β-Si3N4(0001) with 6.0 F and 6.0 NH per nm² and adsorbed SF6, associative (non-dissociative) adsorption at 0.67 nm⁻²
functional: r2SCAN+rVV10
shortest non-bonded adsorbate F to surface H distance: 2.34 Å
largest change in S–F bond distance upon adsorption: 0.018 Å

amorphous In-Ga-Zn-O (In:Ga:Zn = 4:1:1), O atom (bonded to 3 In; 2.68 Å from the defect) at an O vacancy (charge +2; the missing O was bonded to 4 In; nearest metals In at 2.2 Å, In at 2.2 Å, In at 2.7 Å, In at 3.4 Å and In at 3.7 Å)
functional: r2SCAN
remark: not checked against measurements; a learned potential made the glass; includes a lasting rearrangement of the glass; without the cell's charged background, about 0.2 eV higher per unit of positive charge; with the core hole its sign may differ
O 1s binding energy shift in the initial-state approximation, relative to the O mean in the pristine film: -0.31 eV
initial-state oxygen 1s core-electron binding energy minus that of the same atom without the defect: -0.10 eV